- Sn2STe (Pm): PBEsol smallest first-neighbour distance of sulfur 2.624 Å, d_max from S to its first coordination shell 2.732 Å
- Pb₂SO₅ (C2/m): r2SCAN smallest first-neighbour distance of sulfur 1.478 Å, d_max from S to its first coordination shell 1.485 Å
- In3GaSe3S, sheet, -2.4% biaxial strain in its plane: LDA (remark: doubtful) smallest first-neighbour distance of sulfur 2.304 Å
- ordered Mg₀.₂₅Cd₀.₇₅S₀.₃₇₅Se₀.₆₂₅ (Cm): r2SCAN smallest first-neighbour distance of sulfur 2.440 Å, d_max from S to its first coordination shell 2.577 Å
- Zn4Te3S (Cm): PBEsol smallest first-neighbour distance of sulfur 2.366 Å, d_max from S to its first coordination shell 2.443 Å
- NbMoS₃ (P2₁/m): r2SCAN smallest first-neighbour distance of sulfur 2.331 Å, d_max from S to its first coordination shell 2.793 Å
- ordered Bi₂S₀.₅Se₀.₅Te₂ (C2/m): PBE+D3(BJ) smallest first-neighbour distance of sulfur 3.012 Å, d_max from S to its first coordination shell 3.021 Å
- NbWS4 (Cm): r2SCAN+D3(BJ) smallest first-neighbour distance of sulfur 2.405 Å, d_max from S to its first coordination shell 2.472 Å
- ordered W₀.₇₅Mo₀.₂₅SSe (Cm): PBE+D3(BJ) smallest first-neighbour distance of sulfur 2.397 Å, d_max from S to its first coordination shell 2.407 Å
- NaVS2 (C2/m): PBEsol smallest first-neighbour distance of sulfur 2.407 Å, d_max from S to its first coordination shell 2.422 Å
- ordered Hf₀.₅Zr₀.₅SnS₄ (Pm): PBE+D3(BJ) smallest first-neighbour distance of sulfur 2.506 Å, d_max from S to its first coordination shell 2.645 Å
- ZrPtS4 (P2/c): PBE+D3(BJ) smallest first-neighbour distance of sulfur 2.397 Å, d_max from S to its first coordination shell 2.587 Å
- SrC₂N₂S₂ (C2/c): r2SCAN smallest first-neighbour distance of sulfur 1.617 Å, d_max from S to its first coordination shell 1.617 Å
- TaMo₃S₅Se₃ (Pm): PBE+D3(BJ) smallest first-neighbour distance of sulfur 2.405 Å, d_max from S to its first coordination shell 2.438 Å
- NiPS3 (C2/m): PBE+D3(BJ) smallest first-neighbour distance of sulfur 2.038 Å, d_max from S to its first coordination shell 2.042 Å
- HfSnS₂Se₂ (Pm): PBE+D3(BJ) smallest first-neighbour distance of sulfur 2.504 Å, d_max from S to its first coordination shell 2.750 Å